Crystal; Symmetry; Case; Theory; Remark; Result
MgZn7Se8; F-43m; interstitial K (K_i), an ordered alloy; DD-RSH-CAM; "a lower state may be missing; this method missed its lab check"; "max. stable charge state q 1 e; lowest stable defect charge state 0.00 e"
O_i near the o-HfO2(100)/a-SiO2 interface; -; 4.8 Å into the amorphous SiO2 from interface 1, bonded to 2 Si at charge 0, bonded to 2 Si at charge -2, Fermi level at the VBM of orthorhombic HfO2, against O2 molecules; hybrid DFT (HSE06); "one site in one model; the defect moves or rebonds away from this site; not checked against measurements"; formation energy (q = 0) 1.88 eV
2H-MoTe2; -; Mo-site Gd (Gd_Mo); r2SCAN+rVV10; the spin is unsure; "unpaired electron count excluding 4f shells at charge 0 1; unpaired electron count excluding 4f shells at charge -1 2; unpaired electron count excluding 4f shells at charge -2 1; unpaired electron count excluding 4f shells at charge -3 0.0"
SiH3CH3 adsorbed on Co/Si-terminated CoSi(100) precovered with 1.9 (Cp) per nm²; -; 1.56 nm² cell; RPBE//rev-vdW-DF2; "the same calculation in rev-vdW-DF2 missed its lab check on clean surfaces; it may split as it lands; the clean surface's cell may differ in width"; change in E_ads with respect to the pristine surface (positive = less strongly bound) 0.06 eV
bare AlN(10-10); -; "N atom (bonded to 2 C and Hf, and to Al of the surface; one of 3 alike) of intact adsorbed Hf(NMe2)4, coverage 0.59 per nm²"; HSE06 ΔSCF on r2SCAN+rVV10 geometries; "its lab check passed, but had no case like this; partly dissociated, with a bond stretched by over 18%"; "EB(N 1s) (adsorbate-free surface E_vac = 0, calibrated to one experimental line) 403.59 eV; N 1s binding energy shift relative to the substrate peak 2.47 eV"
an extra F atom in amorphous TiN; -; in one cell, at the highest saddle of the easiest endless path, with nearby atoms Ti 2.03, Ti 2.03, Ti 2.09, N 2.23 Å away, without zero-point energy; PBEsol on rescaled r2SCAN geometries; "not checked against measurements; the glass itself settled at a site, which makes this unsure; a most stable site has a host atom moved to another place, and a lower one may have been missed; for H in metallic glasses such barriers are mostly above the measured ones; a learned potential made the glass"; activation energy for diffusion Qd 3.23 eV
diffusion of C along the Mo(110)–TaN(0001) coincidence boundary, with Ta-terminated WC-type TaN; -; matched at 15:14 surface cells, rotated by 0.4°, TaN strained by 1.4% and -0.7%; DFT-PBEsol; "the same calculation in r2SCAN missed its lab check; an idealized interface"; "activation energy for migration of interstitial C along [-111] 2.93 eV; activation energy for migration of interstitial C along [1-12] 2.93 eV"
reaction Si3H8* → SiH3SiH2* + SiH3* on Si-terminated NbSi2(10-12) precovered with 3.9 N(CH3)2 per nm²; -; 1.53 nm² cell; harmonic transition-state theory on r2SCAN+rVV10//rev-vdW-DF2; "the same calculation in rev-vdW-DF2 missed its lab check on clean surfaces' barriers; the surface itself rearranges; the layer rearranges into a higher form than its reference, and a lower one may exist; an adsorbed state may be short-lived; only an estimate, as no saddle converged"; log10(k_rev/s⁻¹) at 300 °C, per site at unit coverages -2.7
α-Al2O3; R-3c; N on O's site next to interstitial Cu, charge +1, spin 1/2, about C1 symmetry, nucleus: O with 4 Al at 1.89 to 2.06 Å and 1 Cu at 2.03 Å, 2.03 Å from the atom with the most spin; r2SCAN on HSE06 geometries; -; "¹⁷O quadrupolar coupling constant CQ 1.79 MHz; integrated spin magnetization in the atom's Voronoi volume 0.041 electrons"
AuAl2; Fm-3m; fluorite-type structure, in shear on (111) along [11-2], other stresses relaxed; DFT (r2SCAN); -; "true shear stress τ at γ = 1.4% 0.49 GPa; true shear stress τ at γ = 3.5% 1.32 GPa; true shear stress τ at γ = 7% 2.84 GPa; true shear stress τ at γ = 10.5% 4.50 GPa; true shear stress τ at γ = 14% 6.26 GPa; true shear stress τ at γ = 17.5% 8.14 GPa"
an N vacancy with added H near the interface of Si3N4 on Si(001); -; 0.3 Å into the amorphous Si3N4 from interface 1; TASK; "one site in one model; shallow levels aren't counted; the passivant doesn't stay bonded at the defect; the defect moves or rebonds away from this site; includes a wider rearrangement of the stack; its depth differs with its charge"; "equilibrium charge state at EF = E_VBM of Si 2 e; stable charge q with the Fermi energy at the bottom of the Si conduction band 0.00 e"
the gas-phase protolysis WF6 + CH3CH2OH → W(CH3CH2O)F5 + HF; -; -; ωB97M-V//ωB97X-D3(BJ); -; "κ_Eckart (highest TS, 100 °C) 1.1; κ_Eckart (highest TS, 200 °C) 1.1; κ_Eckart (highest TS, 300 °C) 1; κ_Eckart (highest TS, 400 °C) 1"
siloxane-terminated α-quartz SiO2(0001), bare; -; "etch step (*O)SiF3 + HF(g) → *OH + SiF4(g) (HF breaking the last Si-O back bond; once the site has reacted with 3 HF), 1.44 nm² cell"; RPBE//r2SCAN+rVV10; r2SCAN+rVV10 missed its lab check on barriers; "energy barrier from the adsorbed reactants to the transition state 0.97 eV; barrier height relative to the separated reactants 1.07 eV; reverse barrier height measured from the adsorbed product state 1.52 eV; overall Ea (max. rise from any state to a later one, incl. desorption) 1.07 eV"
gaseous MoF5(NiPr2)⁻; -; doublet, anion of: (diisopropylamido)pentafluoromolybdenum; ωB97X-D3(BJ); -; "maximum Hirshfeld atomic spin population for F 0.05; stockholder spin population of the NiPr2 ligand -0.02"
O-deficient site (V_O) with added S close to the a-Al2O3/a-InGaZnO4 interface; -; 0.2 Å into the amorphous InGaZnO4 from interface 1; hybrid DFT (HSE06); "one site in one model; a lower structure may be missing; the passivant doesn't stay bonded at the defect; includes a wider rearrangement of the stack; an unsure charge correction; its depth differs with its charge; not checked against measurements"; "passivation energy ΔE_pass relative to solid orthorhombic S8 (negative = exothermic), EF at midgap of amorphous InGaZnO4 -2.58 eV; passivation reaction energy using H2S as the source and giving off H2 (negative for exothermic), with EF at mid-gap of amorphous InGaZnO4 -2.16 eV"
short-circuited Mo(110)/Pca2_1-Hf0.5Zr0.5O2(001)/Mo(110) heterostructure; -; 8 cation planes thick, ordered alloy, bcc Mo strained to fit the film, abrupt single-domain model, polarization counted from cubic fluorite, with Sr in place of all the outermost cations and 1 O removed for each outermost cation at its top interface; LDA on r2SCAN+rVV10 geometries; "not checked against measurements; such voltages were far off in lab checks, mostly with the wrong sign"; built-in potential Vbi (n-type Schottky barrier at the top electrode minus that at the bottom, at D = 0) 0.64 V